DFT results

When Zn diffusion in bulk bcc Mo is calculated with RPBE (remark: the same calculation in r2SCAN missed its lab check), the energy barrier for migration of the pair formed by Zn on a Mo site and a Mo vacancy is 1.33 eV.